Calculated properties

Compound; Space group; Case; Method; Remark; Energy of formation [eV]
In₄IrPd₃; P4/mmm; neutral In vacancy (next to 6 In and 8 Pd), 32-atom cell, from the pure elements; hybrid DFT (HSE06); doubtful: it includes the strain energy of another functional's geometry; 1.65